Within HISS+SOC, In3Au6BiSb2 in P1 (remark: doubtful: it includes the strain energy of another functional's geometry) is found to have a mixing energy relative to InAu2Sb and InAu2Bi in the Pm structure of 1.916 meV/atom.